Crystal & System & Theory & Remark & Shortest adsorbate–surface O–Cu distance (O of the adsorbate, Cu of the surface) [Å] & Shortest adsorbate–surface H–S distance (H of the adsorbate, S of the surface) [Å] & Bader charge of the adsorbate [e] \\
\hline
bare (111) face of copper & H2O adsorbed on a full inhibitor layer of benzenethiol (bound by PhSH → C6H5S* + ½ H2; 5.4 per nm²), supercell area of 1.48 nm² & r2SCAN+rVV10 & includes a rearrangement of the surface & 2.13 & 2.13 & -0.01 \\